Computed values

| Compound | Case | Functional | Remark | Isotropic ⁶⁷Zn hyperfine coupling [MHz] | Principal ⁶⁷Zn hyperfine value (smallest in size) [MHz] | Principal ⁶⁷Zn hyperfine value (middle in size) [MHz] | Principal ⁶⁷Zn hyperfine value (largest in size) [MHz] |
|---|---|---|---|---|---|---|---|
| reduced-density amorphous InGaZnO₄ (ρ = 5.53 g cm⁻³) | Zn atom (neighbours O at 1.90, 2.00, 2.02 and 2.11 Å; H at 1.78 Å; nearest metal Ga at 2.83 Å; 1.78 Å from the defect) at interstitial H (charge 0; as H on metal; nearest metals Zn at 1.8 Å, Zn at 1.8 Å, Zn at 2.5 Å, Zn at 2.6 Å and Ga at 2.8 Å) | LAK on r²SCAN geometries | a learned potential made the glass; the structure isn't a minimum in HSE06; the isotropic part lacks core polarization; this form is never the stable one in HSE06 | -53.6 | -35.0 | -55.7 | -70.1 |